| formula | symmetry | system | theory | result |
|---|---|---|---|---|
| BaSeS | Cc, No. 9 | - | PBE+D3(BJ) | electron band mass 0.26 m_e |
| B1 CsCl | - | (110) face, 4.9 Å thin film | HSE | E$_{vac}$ − E$_{CBM}$ 1.06 eV |
| PbPdSr$_{4}$ | Pmn2$_{1}$, No. 31 | - | PET-OMAD-S (machine-learned potential) | wavenumber of the lowest-lying optical phonon at the Brillouin zone centre (negative if imaginary) 39.14 cm-1 |
| Al$_{5}$PAs$_{4}$ | R3m, No. 160 | - | HSE03 | calculated band-gap energy 1.93 eV |